Calculated properties

At the DFT (PBEsol) level, Fe₂TiV (110) (space group P4/mmm, tetragonal) (6.1-Å-thick slab) shows a surface energy σ of 2.67 J m-2.
At the PET-OMat-S (machine-learned potential) level, GeSb (001) (space group Fm-3m, cubic) (5.7-Å-thick slab) shows a surface energy σ of 0.15 J m-2.
According to RPBE, hexagonal MoP (11-20) (4.9-Å-thick slab) (remark: doubtful: it includes the strain energy of another functional's geometry) has a surface energy σ of 2.07 J m-2.
According to DFT (PBEsol), the (11-20) surface of HfZrN2 (space group P-6m2) (9.4 Å film) has a surface energy σ of 2.82 J m-2.
At the PET-MAD-S 1.6 (machine-learned potential) level, AlN (110) (space group Fm-3m, cubic) (15.7-Å-thick slab) shows a surface energy σ of 3.41 J m-2.
According to PET-MAD-S 1.6 (machine-learned potential), In₂N₅Sc₃ (010) (space group Immm, orthorhombic) (9.1-Å-thick slab) has a surface energy σ of 1.18 J m-2.
According to DFT-LDA, the (010) surface of La2YScO6 (space group Cm) (3.7 Å film) has a surface energy σ of 0.98 J m-2.
According to PET-OMat-S (machine-learned potential), the (010) surface of CoCuSi2 (space group Pmc21) (5.7 Å film) has a surface energy σ of 1.47 J m-2.
According to PET-OMAD-S (machine-learned potential), pyrite-type F₂Mg (001) (7.5-Å-thick slab) has a surface energy σ of 0.86 J m-2.
At the SevenNet-0+D3(BJ) (machine-learned potential) level, the (010) surface of Sr3Ca2O5 (space group C2/m) (7.0 Å film) shows a surface energy σ of 1.35 J m-2.
At the DFT (PBEsol) level, rock salt PbSe (110) (13.1-Å-thick slab) (remark: doubtful: it includes the strain energy of another functional's geometry) shows a surface energy σ of 0.40 J m-2.
According to revPBE, Al₂PSb (11-20) (space group P3m1, trigonal) (8.2-Å-thick slab) (remark: doubtful: it includes the strain energy of another functional's geometry) has a surface energy σ of 0.37 J m-2.